Computed values

| Compound | Symmetry | System | Method | Remark | Result |
|---|---|---|---|---|---|
| substitutional Zr on an Al site near the amorphous ZrO$_2$/amorphous Al$_2$O$_3$ interface | - | 0.8 Å into the amorphous Al2O3 from interface 1, at a site bonded to 5 O | DFT-r2SCAN | one site in one model; shallow levels aren't counted; includes a wider rearrangement of the stack | equilibrium trap charge state with E$_F$ at E$_v$ of a-ZrO$_2$ 1 e; stable charge q with the Fermi energy at the amorphous ZrO$_2$ conduction-band edge -1 e |
| In-Ga-Zn oxide (amorphous, 4:2:3 metal atomic ratio) | - | O atom (bonded to 3 In and 1 Zn; 3.63 Å from the defect) at an O vacancy with one H 3.4 Å away (charge -1; as H on metal; the missing O was bonded to 1 In, 1 Ga and 2 Zn; the metals nearest to the vacant site are In at 1.4 Å, In at 2.1 Å, In at 2.1 Å, Zn at 3.0 Å and Ga at 3.4 Å) | HSE06 on r2SCAN geometries | such values missed their lab check; a learned potential made the glass; metals trap two of the electrons, and in HSE06 such forms are almost never as stable as charge +1 | ¹⁷O quadrupole coupling C_Q (eQV_zz/h) -2.57 MHz |
| gaseous CoH2Cl | - | name: chlorodihydridocobalt | G0W0@ωB97X-D3(BJ)//ωB97X-D3(BJ) | not checked against measurements; a ground state's spin is unsure; a species has a lower, rearranged form | BE of occupied level 7 (levels counted from the highest, degeneracies grouped) 13.5 eV; BE of occupied level 8 (levels counted from the highest, degeneracies grouped) 24.2 eV |
| wurtzite AlN | - | tantalum-for-aluminum substitution, charge +1, spin 1/2, about Cs symmetry, nucleus: N with 3 Al at 1.89 to 1.90 Å and 1 Ta at 2.03 Å, 2.03 Å from the atom with the most spin | DFT-HSE06 | - | ¹⁴N HFC principal value A$_{ii}$ (lowest in magnitude) 4.06 MHz; ¹⁴N A-tensor eigenvalue of intermediate magnitude -4.07 MHz; A(¹⁴N) principal value (largest in magnitude) -4.28 MHz; core polarisation term of the ¹⁴N isotropic HFCC -1.47 MHz |
| amorphous In-Ga mixed oxide with a molar In-to-Ga ratio of 2:1 | - | O atom (bonded to 3 In; 2.66 Å from the defect) at an O vacancy (charge +2; the missing O was bonded to 4 In; nearest metals In at 2.3 Å, In at 2.4 Å, In at 2.5 Å, In at 2.8 Å and In at 3.0 Å) | DFT-r2SCAN | such values missed their lab check; a learned potential made the glass | ¹⁷O quadrupole coupling C_Q (eQV_zz/h) 5.39 MHz; quadrupolar asymmetry parameter η$_Q$ 0.44 |
| Ni$_3$Al | No. 221 | L12 structure, in tension along [111], other stresses relaxed | DFT-PBEsol | past the first instability in PBEsol | [1-10] lateral strain at a longitudinal tensile strain of 12.5% -1.8 %; [1-10] lateral strain at a longitudinal tensile strain of 15% -2.0 %; [1-10] lateral strain at a longitudinal tensile strain of 17.5% -2.3 %; [1-10] lateral strain at a longitudinal tensile strain of 20% -2.5 %; [1-10] lateral strain at a longitudinal tensile strain of 22.5% -2.6 %; [1-10] lateral strain at a longitudinal tensile strain of 25% -2.7 % |
| initially bare amorphous InGaZnO4, then modified (added HCl: 7.7 per nm²) | - | recoil ejection of GaCl from the surface, kick along the outward normal to the group GaCl as a whole with ligands that it shared with its neighbours, which has 3 Ga-O, 1 Ga-Cl and 1 Cl-Zn bonds to the surface and whose Ga lies 4.11 Å below the highest atom, 1.16 nm² cell at 0 K, one trajectory after a recoil of 12.54 eV, the departing fragment being the kicked atoms with any ligands that hung on them, less any that have broken away | r2SCAN molecular dynamics | may be off, as the trajectory didn't conserve energy well; a learned potential made the glass | magnetic moment within the departing fragment's atomic spheres at 380.26 fs 0.00 μ_B; magnetic moment within the departing fragment's atomic spheres at 441.58 fs 0.00 μ_B |
| otherwise hydrogen-terminated Si(110) surface | - | those unreacted Si-H bonds that were held in place (9 per cell) around the step Si2H5* → SiH* + SiH4(g) (at two bonded surface atoms (Si-Si2H5 and Si-H)), 1.3 nm² cell | finite-field PBEsol | not checked against measurements; the product may have lower forms; each bond is taken as a local mode | total IR int. of their str. modes (after step, out-of-plane E-field) 49 km/mol |
| reaction Cu(P(CH3)3)(acac)* → Cu(CH3C(O)CHC(CH2)O)(P(CH3)3)* + H* on Cu(111) | - | acac: acetylacetonate | rev-vdW-DF2 | - | stretched C-H bond length in the TS geometry (bond breaking) 1.66 angstrom; absolute value of the transition-state imaginary frequency, frozen slab 1006 cm-1; net adsorbate charge at the transition state from Bader analysis -0.33 e; zero-point energy contribution to the forward activation barrier -0.18 eV |
| a bilayer of α-In2Se3-type In2Te3 (fourfold side down) on α-In2Se3-type In2Te3 (fourfold side up) in AcBbA BaAcB stacking | - | sites lettered from the bottom, anions in capitals | DFT (LDA) | not checked against measurements | VB edge position relative to E$_{vac}$ on the upper side -5.613 eV; conduction band minimum relative to the top vacuum level -5.186 eV |
| *(CH$_3$)$_3$CNH$_2$ → *CH$_3$C(CH$_2$)(CH$_3$)NH$_2$ + *H on C$_2$H$_5$*-precovered Ru(0001), 4.9 C$_2$H$_5$* nm⁻² | - | 1.02 nm² cell | harmonic transition-state theory on rev-vdW-DF2 | this method missed its lab check on clean surfaces' barriers; the layer rearranges into a higher form than its reference, and a lower one may exist; the layer has a lower arrangement that the search missed; the search may have missed a lower arrangement of the layer; may be too fast, as any rise to the separated fragments isn't counted | decadic logarithm of the forward rate coefficient in s⁻¹ at 200 °C 6.4; decadic logarithm of the forward rate coefficient in s⁻¹ at 300 °C 7.4; decadic logarithm of the forward rate coefficient in s⁻¹ at 400 °C 8.2 |
| amorphous In-Zn mixed oxide with a molar In-to-Zn ratio of 2:1 | - | O atom (neighbours Zn at 1.89 Å (which has 4 O), In at 2.12 Å (5 O), Zn at 2.13 Å (5 O), In at 2.32 Å (6 O)), defect-free, quenched sample 7, 1 eV broadening, energy scale calibrated to ZnO's measured peak | r2SCAN with half a core hole | such values missed their lab check; a learned potential made the glass | photon energy at which the O K-edge absorption cross section first reaches 0.25 Mb 531.50 eV; center of gravity of the O K-edge absorption from 528 to 548 eV 538.30 eV; E$_{peak}$ (O K-edge XAS, peak 1 of 3) 533.8 eV; O K-edge XAS peak position (peak 2 of 3) 536.6 eV; hν at O K-edge XAS peak 3 of 3 545.8 eV |